First-principles data

crystal, symmetry, system, functional, remark, k_stretch(As–O) for the 2 nearest O atoms [eV/Å²], k_stretch(As–O) for the 3rd nearest O [eV/Å²], As–O stretching force constant for the 4th nearest O atom [eV/Å²], As–O stretching force constant for the 5th nearest O atom [eV/Å²]
ZnInGaO4, R3m, "As on Ga's site, ordered model, neutral", r²SCAN, "rough, as an atom is too loosely held to be harmonic", 6.1, 2.5, -0.6, 1.0